Simulation summary

Formula, Case, Functional, Remark, Result
wurtzite AlN:Si with 6.25% cation-site substitution and 2.08% of cation sites vacant for charge compensation, "(0001) film, biaxial strain ε = +3%, one Al44Si3N48 quasirandom cell, lowest-lying unconstrained +P to −P path found, 48 f.u.", LDA, not checked against measurements, polarisation switching barrier 60.2 meV per formula unit
amorphous SiO2 with 4.1 OH groups/nm², "Si atom (in C2H7O3Si; bonded to 3 O, and to O of the surface) of the adsorbed product of the step O-Si(OMe)3* + H2O → O-Si(OH)(OMe)2* + MeOH (earlier: Si(OMe)4 binds at O-H and loses OMe as MeOH), surface concentration Γ = 0.69 nm⁻²", r2SCAN ΔSCF on r2SCAN+rVV10 geometries, "not checked against measurements; one small patch, and a learned potential made the glass; the surface is metastable, as it has a lower form; the product may have lower forms", core-level Si 2p3/2 binding-energy shift (relative to Si bonded to 4 O in gaseous Si(OMe)4) 0.44 eV; initial-state part of the Si 2p3/2 shift (relative to Si bonded to 4 O in gaseous Si(OMe)4) 0.97 eV; final-state (screening) part of the Si 2p3/2 shift (relative to Si bonded to 4 O in gaseous Si(OMe)4) -0.53 eV